ScZr4Ru in C2/m was studied in r2SCAN, where its modulus of rigidity equals 49.9 GPa, its E equals 129 GPa, its Poisson ratio equals 0.29, its mass per unit volume equals 6.68 g/cc, its hydrostatic bulk modulus equals 101 GPa and its elastic anisotropy index Aᵁ equals 0.29.
Within r2SCAN, the V-Cu-Au compound V2CuAu in P4mm is found to have a stiffness matrix element C11 of 198 GPa, a stiffness matrix element C12 of 125 GPa, a stiffness matrix element C13 of 106 GPa, a stiffness matrix element C33 of 227 GPa, a stiffness matrix element C44 of 67.0 GPa and a stiffness matrix element C66 of 120 GPa.
Within r2SCAN, pyrite-type GeN2 is found to have a splitting of the top two valence bands of 0.00 eV.
Within r²SCAN+rVV10, InTiTe2 in P-3m1 is found to have an average interband dielectric loss factor ε″ over the 800–2500 nm band of 12.
magnesium cobalt rhodium antimonide (Mg2CoRhSb2) in Ibam was studied in r2SCAN, where its density of states at the Fermi energy including spin-orbit interaction equals 0.39 per eV per atom.
Within HSE06, nickel trifluoride (NiF3) in R-3 is found to have a computed bandgap energy of 2.45 eV.
Within r2SCAN, the Ca-Ag-Au compound Ca5Ag4Au in P4/mmm is found to have an average interband dielectric loss factor ε″ over the 800–2500 nm band of 4.1.
silver magnesium tin sulfide (Ag2MgSnS4) in I-4 was studied in r2SCAN, where its electron band mass equals 0.22 m0.